| Formula | Case | Theory | Remark | In 3d5/2 BE shift from the substrate signal [eV] | Initial-state In 3d5/2 chemical shift referenced to the substrate signal [eV] | Final-state contribution to the In 3d5/2 core-level shift relative to the substrate peak [eV] |
|---|---|---|---|---|---|---|
| amorphous InGaZnO4 with 6.9 OH per nm² | surface In atom (bonded to 4 O, and to F of the adsorbate; 1.4 Å below the adsorbate-free surface's top heavy atom) beside intact adsorbed SiF4, coverage 0.86 per nm² | r2SCAN ΔSCF on r2SCAN+rVV10 geometries | its lab check passed, but had no case like this; one small patch, and a learned potential made the glass; the surface is metastable, as it has a lower form; a bond of the surface opens | 1.12 | 0.76 | 0.36 |